Simulation summary

crystal	symmetry	case	method	remark	result
In4MgTe4	C2/m, no. 12	-	r2SCAN+rVV10	-	magnetic moment 0.00 μ_B/atom
NaTe6Tl9	I4/m, no. 87	-	r²SCAN	-	cell volume per atom 32.5 Å³ per atom
In2Rh	P4/mmm, no. 123	-	r²SCAN	-	magnetic moment 0.00 μ_B/atom
Cd7CuHg8O16	C2/m, no. 12	-	HSE06	-	calculated band-gap energy 1.97 eV
CoFe6Mn	P4/mmm, no. 123	(110)-oriented surface	r²SCAN	-	E_vac − EF 4.70 eV
Ir3O7	P42/mnm, no. 136	-	r²SCAN	-	magnetic moment 0.00 μ_B/atom
AgCu2TaSe4	P-42m	-	HSE06	-	calculated band-gap energy 2.19 eV
HfSbSeSi4TiZr	Pmm2, no. 25	(001)-oriented surface	r²SCAN	on the first side of (001), next to Se and Zr	r2SCAN H2(g) dissociative chemisorption barrier 2.12 eV; adsorption energy ΔE_ads of H2 dissociated into neighboring fragments, calculated with r2SCAN 1.84 eV; r²SCAN transition state energy for dissociative chemisorption of H2 2.12 eV
Nb6O11Si2	R-3m, no. 166	(0001)-oriented surface	r²SCAN	-	γ_surf 0.98 J/m2
LiO6PbTaZn	R3, no. 146	-	r2SCAN+rVV10	-	magnetic moment 0.00 μ_B/atom
MnNb11Si24	C222, no. 21	-	r²SCAN	the magnetic order is undecided	largest atomic magnetic moment 2.57 μB; saturation magnetization 0.05 T; magnitude of the spin polarisation of the Fermi-level density of states 15 %; energy advantage of parallel spin alignment over the best alternative arrangement 2 meV per magnetic atom
Mg2Co3Ni9P7	P-6	-	r²SCAN	-	ρ 6.57 g/cm3; formation energy ΔEcp relative to the most competing phases 14 meV per atom; atomisation energy per atom 4.51 eV per atom; N(EF) 0.52 per eV per atom